DFT results

Calculations on TaIrNa₂O₆ in P2₁/c, No. 14 with r2SCAN yield a max. atomic moment of 0.81 μB, a μ_0M_s of 0.21 T, a magnitude of the spin polarization at the Fermi level of 100 % and a FM stabilisation energy against the most favourable competing order of 15 meV per magnetic atom.

Calculations on BN in F-43m (carriers: holes) with a thermal average over PBEsol's bands (fitted to HSE06's, with spin-orbit coupling) yield a conductivity effective mass of holes from the HSE06 band structure of 0.740 m_0.

With r2SCAN, we obtain for the (10-11) surface of Al2Nb6O11 in P-3m1 (remark: may be polar) a surface energy γ of 1.78 J m-2.

Calculations on ZrPbTl₃Te₄I in C2/c, No. 15 with HSE06 yield a computed Eg (direct) of 1.20 eV and a computed Eg (with SOC) of 0.52 eV.

Calculations on Hf₂B₂N in R3̄m, No. 166 with r2SCAN yield a modulus of rigidity (G) of 217 GPa and a tensile modulus of 511 GPa.

With r2SCAN, we obtain for RuTiGe in P6̄2m, No. 189 an ωp,mid/ωp,max (principal values) of 0.38, a planar-surface αs of 42 %, a visible light transmission (VLT) at 10 nm film thickness of 13 %, a −ε′/ε″ (633 nm) of 0.00, an optical reflectivity at a wavelength of 633 nm of 55 % and a polarised reflectance contrast ΔR at 633 nm of 9 points.

With r2SCAN, we obtain for Sn₂Ti₅H₈ in I4/mmm, No. 139 a volume per atom of 10.2 Å3/atom.

With r2SCAN, we obtain for Pb₂GeTa₄O₁₃ in P2₁, No. 4 a ΔHf of -2.62 eV atom⁻¹.

Calculations on AlGa₂Ni₄Mn in R3̄m, No. 166 with r2SCAN yield a net spin moment of 0.57 μ_B/atom.

With PBEsol, we obtain for Cr₃VB₈ in Pm, No. 6 a ΔHf of -0.51 eV atom⁻¹.

With PBEsol, we obtain for Y5Bi4S in R-3m a net spin moment of 0.00 μ_B/atom.

Calculations on PbCs₂SbF in R3m, No. 160 with HSE06 yield a computed Eg (direct) of 0.98 eV.

With r2SCAN, we obtain for Re₂C(101̄2) surface in P6₃/mmc, No. 194 a surface energy γ of 3.99 J m-2.

Calculations on AuAgK₂S₂ in C2/m, No. 12 with r2SCANh yield an εs of 5.7.

Calculations on MgK₂Sb in Cmcm, No. 63 with r2SCAN yield a bulk modulus B of 15 GPa.

Calculations on AlNiSc₂ in Fm3̄m, No. 225 with r2SCAN yield a net spin moment of 0.00 μ_B/atom.